DFT results

crystal & space group & case & functional & remark & result \\
\hline
cubic Y2O3 & Ia-3 & Zr on Y's site next to interstitial H, charge -1, spin 1/2, on the Y site with 6 O at a mean 2.28 Å, about C1 symmetry, nucleus: Zr with 6 O at 2.15 to 2.26 Å, part of the defect and with the most spin & r2SCAN on HSE06 geometries & - & net spin on the atom (in its Voronoi cell) 0.412 electrons \\
amorphous InGaZnO4 & - & Zn atom (with a share of the trapped electrons; neighbours O at 1.94, 1.99 and 1.99 Å; nearest metal In at 2.58 Å; 2.2 Å from the defect) at an O vacancy with one H 2.7 Å away (charge -1; as H on metal; the missing O was bonded to 1 In and 3 Zn; the metals nearest to the vacant site are In at 1.4 Å, Zn at 2.2 Å, Zn at 2.4 Å, Zn at 3.0 Å and In at 3.2 Å) & LAK ΔSCF on r2SCAN geometries & not checked against measurements; a learned potential made the glass; metals trap two of the electrons, and in HSE06 such forms are almost never as stable as charge +1; includes a lasting rearrangement of the glass; without the cell's charged background, about 0.2 eV higher per unit of positive charge & core-level Zn 2p binding-energy shift (relative to its element's mean in the defect-free film) -0.65 eV \\
amorphous oxide of In and Ga in the atomic ratio 2:1 & - & In atom (bonded to 5 O and 1 H; to 5 O without the defect; 1.98 Å from the defect) at interstitial H (charge -1; as H on metal; nearest metals In at 1.8 Å, In at 2.0 Å, In at 3.0 Å, In at 3.4 Å and Ga at 3.5 Å) & LAK on r2SCAN geometries & such values missed their lab check, which had only other elements; a learned potential made the glass; usually not the lowest form at this charge; includes a lasting rearrangement of the glass & quadrupole coupling C_Q of ¹¹⁵In 187 MHz \\
3-layer stack of α-In2Se3-type Ga2Se3 (fourfold side up) in AcBbA BaCcB CbAaC stacking & - & sites lettered from the bottom, anions in capitals & r2SCAN+rVV10 & not checked against measurements & magnitude of the electrostatic potential step across a lone α-In2Se3-type Ga2Se3 layer on this lattice 1.285 V \\